the gas-phase dissociation LaH2(OH) → LaH(OH) + H | B2GP-PLYP-D3(BJ)//ωB97X-D3(BJ) (remark: not checked against measurements) | bond dissociation energy at 0 K: 2.74 eV
polar Pca2₁ phase of HfO2 with 12.5 cat.% Gd and 12.5 cat.% Ta, zero external stress, random alloy modelled by one Hf24Gd4Ta4O64 SQS | r2SCAN meta-GGA (remark: not checked against measurements) | mean optical permittivity: 4.78
CaCuP [P6_3/mmc], at the r2SCAN equilibrium geometry | r2SCAN meta-GGA (remark: its Fermi surface is small, so slight doping could change this greatly; it has a gap, or nearly one, in some functional, so may be no metal) | ballistic conductance per area (across the (0001) plane): 0.00926 ×10¹⁵ S/m² | ballistic conductance per area (across the (10-10) plane): 0.0151 ×10¹⁵ S/m² | ballistic conductance per area (across the (11-20) plane): 0.0151 ×10¹⁵ S/m² | ballistic conductance per area (across the (10-11) plane): 0.0144 ×10¹⁵ S/m²
calcium- and zirconium-codoped wurtzite AlN, with 16.7% and 16.7% of cation sites occupied, respectively, (0001) film, in-plane biaxial strain -1%, a single quasi-random Al32Ca8Zr8N48 configuration | r2SCAN+rVV10 (remark: the same calculation in HSE06 missed its lab check) | computed band gap (counting any defect levels): 1.9 eV